First-principles data

La2Rh5B4 [Fmmm], (010)-oriented surface
functional: PET-MAD, on structures that it relaxed and DFT didn't
remark: on (010), next to B and La
MLIP activation barrier E_a for dissociation of adsorbed N2 at MLIP-optimized geometries: 0.25 eV
machine-learned force field (MLFF) energy of side-by-side N2 dissociation products at MLFF-optimized geometries: -3.50 eV

Co23B6 [Fm-3m], (111) surface
functional: PET-MAD, on structures that it relaxed and DFT didn't
remark: on (111), next to Co
MLIP activation barrier E_a for dissociation of adsorbed N2 at MLIP-optimized geometries: 0.29 eV
machine-learned force field (MLFF) energy of side-by-side N2 dissociation products at MLFF-optimized geometries: -2.34 eV